Relaxed structures from a DFT study of atomic H adsorbed on Si-terminated NbSi2(10-12) precovered with 3.9 Cl per nm²

They can include metastable forms and reference structures, such as a clean host or a free molecule. Learned potentials proposed many of the starting structures, and made any amorphous part.

A slab (Cl6HNb27Si60), relaxed in rev-vdW-DF2 with the first 45 atoms held:
94
Lattice="14.3393 0 0 -4.658 10.7008 0 0 0 22.5" pbc="T T F"
Si 10.837 1.617 6
Si 6.56 2.243 6.037
Si -0.275 5.184 6
Si 9.787 5.81 6.037
Si 2.952 8.751 6
Si -1.325 9.377 6.037
Si 13.782 0.504 6.487
Si 2.67 4.071 6.487
Si 5.897 7.638 6.487
Nb 8.364 0.541 6.881
Si 4.105 1.081 6.863
Nb 11.592 4.108 6.881
Si 7.332 4.648 6.863
Nb 0.479 7.674 6.881
Si 10.559 8.215 6.863
Nb 0.284 2.986 7.313
Nb 3.511 6.553 7.313
Nb 6.738 10.12 7.313
Nb 1.702 0.082 7.744
Nb 4.929 3.648 7.744
Nb 8.156 7.215 7.744
Si 9.119 3.031 7.763
Si -1.993 6.598 7.763
Si 1.234 10.165 7.763
Si 12.238 1.901 8.138
Si 1.126 5.468 8.138
Si 4.353 9.035 8.138
Si 6.803 2.023 8.588
Si 2.526 2.649 8.626
Si 10.03 5.59 8.588
Si 5.753 6.216 8.626
Si -1.082 9.157 8.588
Si 8.981 9.783 8.626
Si 9.748 0.911 9.076
Si -1.364 4.478 9.076
Si 1.863 8.045 9.076
Nb 4.331 0.947 9.47
Si 0.071 1.487 9.451
Nb 7.558 4.514 9.47
Si 3.298 5.054 9.451
Nb 10.785 8.081 9.47
Si 6.525 8.621 9.451
Nb 10.589 3.393 9.901
Nb -0.523 6.96 9.901
Nb 2.704 10.526 9.901
Nb 12.004 0.493 10.293
Si 5.094 3.434 10.321
Nb 0.895 4.062 10.294
Si 8.324 7.002 10.321
Nb 4.124 7.638 10.294
Si -2.785 10.572 10.321
Si 8.22 2.305 10.697
Si 11.452 5.859 10.707
Si 0.344 9.426 10.708
Si 12.829 3.063 11.149
Si 1.72 6.635 11.146
Si 4.96 10.207 11.149
Si 2.697 2.424 11.243
Si 5.921 5.99 11.241
Si 9.149 9.559 11.243
Si 5.731 1.331 11.736
Si 8.951 4.897 11.736
Si -2.152 8.463 11.726
Nb 0.283 1.395 12.003
Nb 3.51 4.963 12
Nb 6.735 8.529 11.983
Si 10.472 1.855 12.165
Si -0.623 5.424 12.176
Si 2.601 8.973 12.181
Nb 3.359 0.222 12.43
Nb 6.584 3.792 12.424
Nb 9.811 7.358 12.423
Nb 7.992 0.813 12.81
Si 12.187 0.222 12.943
Si 1.129 3.8 12.936
Nb 11.201 4.394 12.867
Si 4.391 7.415 12.917
Nb 0.093 7.966 12.865
Si 4.235 2.772 13.116
Si 7.444 6.349 13.121
Si -3.656 9.906 13.117
Si 12.886 2.591 13.544
Si 8.896 3.1 13.479
Si 1.809 6.185 13.547
Si -2.215 6.69 13.482
Si 1.038 10.265 13.48
Si 5.093 9.752 13.731
Cl 3.409 1.57 14.768
Cl 6.61 5.133 14.758
Cl 9.823 8.71 14.757
Cl 6.781 0.431 15.163
Cl 9.916 4.043 15.161
Cl -1.196 7.648 15.16
H 5.328 9.506 15.206

A slab (Cl6HNb27Si60), relaxed in rev-vdW-DF2 with the first 45 atoms held:
94
Lattice="14.3393 0 0 -4.658 10.7008 0 0 0 22.5" pbc="T T F"
Si 10.837 1.617 6
Si 6.56 2.243 6.037
Si -0.275 5.184 6
Si 9.787 5.81 6.037
Si 2.952 8.751 6
Si -1.325 9.377 6.037
Si 13.782 0.504 6.487
Si 2.67 4.071 6.487
Si 5.897 7.638 6.487
Nb 8.364 0.541 6.881
Si 4.105 1.081 6.863
Nb 11.592 4.108 6.881
Si 7.332 4.648 6.863
Nb 0.479 7.674 6.881
Si 10.559 8.215 6.863
Nb 0.284 2.986 7.313
Nb 3.511 6.553 7.313
Nb 6.738 10.12 7.313
Nb 1.702 0.082 7.744
Nb 4.929 3.648 7.744
Nb 8.156 7.215 7.744
Si 9.119 3.031 7.763
Si -1.993 6.598 7.763
Si 1.234 10.165 7.763
Si 12.238 1.901 8.138
Si 1.126 5.468 8.138
Si 4.353 9.035 8.138
Si 6.803 2.023 8.588
Si 2.526 2.649 8.626
Si 10.03 5.59 8.588
Si 5.753 6.216 8.626
Si -1.082 9.157 8.588
Si 8.981 9.783 8.626
Si 9.748 0.911 9.076
Si -1.364 4.478 9.076
Si 1.863 8.045 9.076
Nb 4.331 0.947 9.47
Si 0.071 1.487 9.451
Nb 7.558 4.514 9.47
Si 3.298 5.054 9.451
Nb 10.785 8.081 9.47
Si 6.525 8.621 9.451
Nb 10.589 3.393 9.901
Nb -0.523 6.96 9.901
Nb 2.704 10.526 9.901
Nb 12.005 0.483 10.297
Si 5.104 3.435 10.317
Nb 0.893 4.059 10.288
Si 8.314 6.998 10.323
Nb 4.12 7.634 10.308
Si -2.782 10.567 10.314
Si 8.219 2.294 10.708
Si 11.452 5.861 10.703
Si 0.334 9.432 10.704
Si 12.825 3.053 11.139
Si 2.709 2.416 11.22
Si 5.936 5.997 11.227
Si 1.723 6.635 11.152
Si 9.167 9.544 11.204
Si 4.949 10.224 11.186
Si 5.732 1.333 11.727
Si 8.948 4.899 11.726
Si -2.15 8.458 11.72
Nb 0.303 1.404 11.994
Nb 3.502 4.954 11.998
Nb 6.743 8.541 12.004
Si 2.571 8.995 12.129
Si 10.456 1.843 12.189
Si -0.629 5.431 12.155
Nb 3.353 0.223 12.423
Nb 6.577 3.795 12.427
Nb 9.809 7.356 12.422
Si 12.367 0.471 12.876
Nb 7.968 0.822 12.864
Si 1.144 3.817 12.923
Nb 11.199 4.407 12.863
Nb 0.092 7.96 12.866
Si 4.378 7.23 12.967
Si 4.226 2.771 13.116
Si 7.447 6.356 13.13
Si -3.655 9.905 13.103
Si 8.895 3.122 13.483
Si -2.218 6.695 13.48
Si 0.997 10.259 13.476
Si -1.211 2.869 13.57
Si 1.759 6.15 13.555
Si 4.711 9.471 13.556
H 7.341 9.781 13.575
Cl 3.358 1.573 14.757
Cl 6.622 5.125 14.771
Cl 9.827 8.718 14.753
Cl 6.669 0.505 15.159
Cl 9.932 4.056 15.161
Cl -1.205 7.65 15.163

A slab (Cl6HNb27Si60), relaxed in rev-vdW-DF2 with the first 45 atoms held:
94
Lattice="14.3393 0 0 -4.658 10.7008 0 0 0 22.5" pbc="T T F"
Si 10.837 1.617 6
Si 6.56 2.243 6.037
Si -0.275 5.184 6
Si 9.787 5.81 6.037
Si 2.952 8.751 6
Si -1.325 9.377 6.037
Si 13.782 0.504 6.487
Si 2.67 4.071 6.487
Si 5.897 7.638 6.487
Nb 8.364 0.541 6.881
Si 4.105 1.081 6.863
Nb 11.592 4.108 6.881
Si 7.332 4.648 6.863
Nb 0.479 7.674 6.881
Si 10.559 8.215 6.863
Nb 0.284 2.986 7.313
Nb 3.511 6.553 7.313
Nb 6.738 10.12 7.313
Nb 1.702 0.082 7.744
Nb 4.929 3.648 7.744
Nb 8.156 7.215 7.744
Si 9.119 3.031 7.763
Si -1.993 6.598 7.763
Si 1.234 10.165 7.763
Si 12.238 1.901 8.138
Si 1.126 5.468 8.138
Si 4.353 9.035 8.138
Si 6.803 2.023 8.588
Si 2.526 2.649 8.626
Si 10.03 5.59 8.588
Si 5.753 6.216 8.626
Si -1.082 9.157 8.588
Si 8.981 9.783 8.626
Si 9.748 0.911 9.076
Si -1.364 4.478 9.076
Si 1.863 8.045 9.076
Nb 4.331 0.947 9.47
Si 0.071 1.487 9.451
Nb 7.558 4.514 9.47
Si 3.298 5.054 9.451
Nb 10.785 8.081 9.47
Si 6.525 8.621 9.451
Nb 10.589 3.393 9.901
Nb -0.523 6.96 9.901
Nb 2.704 10.526 9.901
Nb 12.007 0.498 10.296
Si 5.087 3.434 10.314
Nb 0.899 4.07 10.293
Si 8.33 7.003 10.309
Nb 4.121 7.628 10.289
Si -2.79 10.57 10.322
Si 8.229 2.29 10.707
Si 11.455 5.86 10.708
Si 0.335 9.435 10.7
Si 12.831 3.067 11.148
Si 1.73 6.635 11.139
Si 4.95 10.188 11.142
Si 5.935 5.999 11.21
Si 9.148 9.557 11.245
Si 2.698 2.427 11.253
Si 5.723 1.332 11.735
Si 8.957 4.908 11.712
Si -2.154 8.462 11.739
Nb 0.28 1.397 12.003
Nb 3.516 4.965 12.002
Nb 6.74 8.512 12.024
Si 10.48 1.867 12.193
Si -0.631 5.409 12.181
Si 2.599 8.982 12.174
Nb 3.359 0.223 12.426
Nb 6.592 3.809 12.394
Nb 9.804 7.354 12.422
Nb 0.111 7.942 12.819
Si 12.242 0.247 12.934
Nb 7.972 0.831 12.874
Si 1.161 3.853 12.914
Nb 11.193 4.403 12.867
Si 4.357 7.37 12.924
Si 4.242 2.786 13.135
Si 7.411 6.279 13.126
Si -3.655 9.905 13.114
Si 8.863 3.149 13.494
Si -2.199 6.698 13.484
Si 5.04 9.782 13.542
Si 1.013 10.235 13.479
Si 12.931 2.647 13.553
Si 1.912 6.245 13.724
H 6.778 5.11 14.041
Cl 3.379 1.57 14.754
Cl 9.844 8.703 14.761
Cl 6.689 0.472 15.163
Cl 9.871 4.149 15.156
Cl -1.118 7.574 15.155
Cl 2.259 5.874 15.784

A slab (Cl6HNb27Si60), relaxed in rev-vdW-DF2 with the first 45 atoms held:
94
Lattice="14.3393 0 0 -4.658 10.7008 0 0 0 22.5" pbc="T T F"
Si 10.837 1.617 6
Si 6.56 2.243 6.037
Si -0.275 5.184 6
Si 9.787 5.81 6.037
Si 2.952 8.751 6
Si -1.325 9.377 6.037
Si 13.782 0.504 6.487
Si 2.67 4.071 6.487
Si 5.897 7.638 6.487
Nb 8.364 0.541 6.881
Si 4.105 1.081 6.863
Nb 11.592 4.108 6.881
Si 7.332 4.648 6.863
Nb 0.479 7.674 6.881
Si 10.559 8.215 6.863
Nb 0.284 2.986 7.313
Nb 3.511 6.553 7.313
Nb 6.738 10.12 7.313
Nb 1.702 0.082 7.744
Nb 4.929 3.648 7.744
Nb 8.156 7.215 7.744
Si 9.119 3.031 7.763
Si -1.993 6.598 7.763
Si 1.234 10.165 7.763
Si 12.238 1.901 8.138
Si 1.126 5.468 8.138
Si 4.353 9.035 8.138
Si 6.803 2.023 8.588
Si 2.526 2.649 8.626
Si 10.03 5.59 8.588
Si 5.753 6.216 8.626
Si -1.082 9.157 8.588
Si 8.981 9.783 8.626
Si 9.748 0.911 9.076
Si -1.364 4.478 9.076
Si 1.863 8.045 9.076
Nb 4.331 0.947 9.47
Si 0.071 1.487 9.451
Nb 7.558 4.514 9.47
Si 3.298 5.054 9.451
Nb 10.785 8.081 9.47
Si 6.525 8.621 9.451
Nb 10.589 3.393 9.901
Nb -0.523 6.96 9.901
Nb 2.704 10.526 9.901
Nb 12.005 0.494 10.307
Si 5.099 3.439 10.321
Nb 0.893 4.059 10.291
Si 8.323 7.007 10.316
Nb 4.123 7.626 10.293
Si -2.791 10.569 10.319
Si 8.226 2.29 10.703
Si 11.458 5.86 10.7
Si 0.337 9.431 10.704
Si 2.697 2.421 11.231
Si 12.832 3.066 11.156
Si 1.716 6.631 11.154
Si 9.147 9.558 11.239
Si 4.957 10.192 11.16
Si 5.928 6.001 11.269
Si 5.733 1.335 11.729
Si 8.985 4.872 11.692
Si -2.14 8.47 11.721
Nb 0.289 1.395 11.994
Nb 3.51 4.959 11.993
Nb 6.737 8.511 12.046
Si 2.578 9.006 12.139
Si 10.482 1.849 12.167
Si -0.629 5.415 12.157
Nb 3.355 0.227 12.422
Nb 6.587 3.788 12.422
Nb 9.829 7.348 12.396
Nb 7.975 0.824 12.86
Si 1.131 3.754 12.943
Nb 11.21 4.394 12.858
Nb 0.097 7.959 12.859
Si 12.234 0.215 12.96
Si 4.249 7.332 12.956
Si 4.223 2.776 13.115
Si 7.517 6.34 13.119
Si -3.662 9.894 13.108
Si 8.898 3.125 13.472
Si 1.712 6.08 13.546
Si -2.203 6.689 13.469
Si 1.004 10.259 13.48
Si 12.823 2.516 13.554
Si 4.87 9.603 13.56
H 6.951 7.795 13.797
Cl 9.823 8.669 14.74
Cl 3.374 1.573 14.758
Cl 6.653 5.185 14.776
Cl 6.684 0.501 15.16
Cl 9.919 4.072 15.152
Cl -1.196 7.635 15.158
